DFT results

We ran r2SCAN+rVV10 on Mo2Te3Se [P3m1] and found that its average Bader charge of Mo is 0.77 e, its average Bader charge of Te is -0.32 e and its average Bader charge of Se is -0.59 e. When Ba<sub>3</sub>Mg<sub>2</sub>Ag<sub>4</sub> [C2/m, monoclinic] is calculated with DFT-r2SCAN, the average Bader charge of Ba is 1.16 e, the average Bader charge of Mg is 1.02 e and the average Bader charge of Ag is -1.38 e. We ran DFT-r2SCAN on Ag<sub>2</sub>BiF<sub>6</sub> [C2/m, monoclinic] and found that its average Bader charge of Ag is 1.06 e, its average Bader charge of Bi is 2.28 e and its average Bader charge of F is -0.73 e. When Hf<sub>2</sub>TiNi<sub>4</sub>Sb<sub>4</sub> [I-42m, tetragonal] is calculated with DFT-r2SCAN, the average Bader charge of Hf is 1.61 e, the average Bader charge of Ti is 1.42 e, the average Bader charge of Ni is -0.75 e and the average Bader charge of Sb is -0.40 e. We ran DFT-r2SCAN on Mg<sub>2</sub>NiIr<sub>3</sub>Si<sub>4</sub> [P-4m2, tetragonal] and found that its average Bader charge of Mg is 1.65 e, its average Bader charge of Ni is -0.28 e, its average Bader charge of Ir is -2.58 e and its average Bader charge of Si is 1.18 e. We ran r2SCAN+U on Ac<sub>3</sub>FeGa<sub>2</sub>O<sub>9</sub> [P-3m1, trigonal] and found that its average Bader charge of Fe is 1.91 e, its average Bader charge of Ga is 2.00 e, its average Bader charge of Ac is 2.29 e and its average Bader charge of O is -1.42 e. When Ca<sub>3</sub>La<sub>2</sub>N<sub>4</sub> [C2/m, monoclinic] is calculated with DFT-r2SCAN, the average Bader charge of Ca is 1.43 e, the average Bader charge of La is 1.56 e and the average Bader charge of N is -1.85 e. We ran DFT-r2SCAN on AgZnPS<sub>4</sub> [I-4, tetragonal] and found that its average Bader charge of Ag is 0.47 e, its average Bader charge of Zn is 0.98 e, its average Bader charge of P is 1.53 e and its average Bader charge of S is -0.74 e. When AcAl(PO<sub>4</sub>)<sub>2</sub> [C2/m, monoclinic] is calculated with DFT-r2SCAN, the average Bader charge of Al is 2.63 e, the average Bader charge of Ac is 2.44 e, the average Bader charge of P is 3.90 e and the average Bader charge of O is -1.61 e. We ran DFT-r2SCAN on otavite (CdCO<sub>3</sub>) [R-3c, rhombohedral] and found that its average Bader charge of Cd is 1.45 e, its average Bader charge of C is 2.37 e and its average Bader charge of O is -1.27 e. We ran DFT-r2SCAN on Ba2PbSi2O6(SO4) [Pnma] and found that its average Bader charge of Ba is 1.70 e, its average Bader charge of Pb is 1.38 e, its average Bader charge of Si is 3.33 e, its average Bader charge of S is 4.06 e and its average Bader charge of O is -1.55 e. We ran DFT-r2SCAN on Mg<sub>2</sub>IrSb [P6<sub>3</sub>/mmc, hexagonal] and found that its average Bader charge of Mg is 1.57 e, its average Bader charge of Ir is -2.81 e and its average Bader charge of Sb is -0.33 e. We ran DFT-r2SCAN on Ti<sub>2</sub>NbIr<sub>5</sub> [Pbam, orthorhombic] and found that its average Bader charge of Ti is 1.59 e, its average Bader charge of Nb is 1.48 e and its average Bader charge of Ir is -0.93 e. When K<sub>3</sub>InSb<sub>2</sub> [Ibam, orthorhombic] is calculated with r2SCAN+rVV10, the average Bader charge of K is 0.75 e, the average Bader charge of In is 0.38 e and the average Bader charge of Sb is -1.32 e. When PdPtZn [Cmmm, orthorhombic] is calculated with DFT-r2SCAN, the average Bader charge of Pd is -0.13 e, the average Bader charge of Pt is -0.48 e and the average Bader charge of Zn is 0.61 e. When ThPd<sub>6</sub>Hg [P4/mmm, tetragonal] is calculated with DFT-r2SCAN, the average Bader charge of Th is 1.81 e, the average Bader charge of Pd is -0.32 e and the average Bader charge of Hg is 0.10 e. When RbBiSiTe<sub>4</sub> [P2<sub>1</sub>/m, monoclinic] is calculated with r2SCAN+rVV10, the average Bader charge of Rb is 0.81 e, the average Bader charge of Bi is 0.90 e, the average Bader charge of Si is 0.99 e and the average Bader charge of Te is -0.67 e. We ran r2SCAN+rVV10 on C2H8AgN2O4Re [P-1] and found that its average Bader charge of Ag is 0.52 e, its average Bader charge of Re is 2.91 e, its average Bader charge of C is 0.34 e, its average Bader charge of O is -0.95 e, its average Bader charge of N is -1.12 e and its average Bader charge of H is 0.24 e. When Ag<sub>4</sub>Au<sub>5</sub>In [P4/mmm, tetragonal] is calculated with DFT-r2SCAN, the average Bader charge of Ag is 0.22 e, the average Bader charge of Au is -0.34 e and the average Bader charge of In is 0.83 e. We ran DFT-r2SCAN on TlAlP<sub>4</sub>O<sub>12</sub> [C2/m, monoclinic] and found that its average Bader charge of Tl is 0.88 e, its average Bader charge of Al is 2.63 e, its average Bader charge of P is 3.89 e and its average Bader charge of O is -1.59 e. When Tb<sub>3</sub>AlC [Pm-3m, cubic] is calculated with DFT-r2SCAN, the average Bader charge of Tb is 1.43 e, the average Bader charge of Al is -2.09 e and the average Bader charge of C is -2.19 e. When Sc4PtAu3 [Pmmm] is calculated with DFT-r2SCAN, the average Bader charge of Sc is 1.67 e, the average Bader charge of Pt is -1.87 e and the average Bader charge of Au is -1.60 e. When YOs<sub>2</sub>Si<sub>2</sub> [I4/mmm, tetragonal] is calculated with DFT-r2SCAN, the average Bader charge of Y is 1.81 e, the average Bader charge of Os is -1.57 e and the average Bader charge of Si is 0.67 e. We ran DFT-r2SCAN on ZrTi2Au [Ama2] and found that its average Bader charge of Zr is 0.79 e, its average Bader charge of Ti is 0.84 e and its average Bader charge of Au is -2.46 e.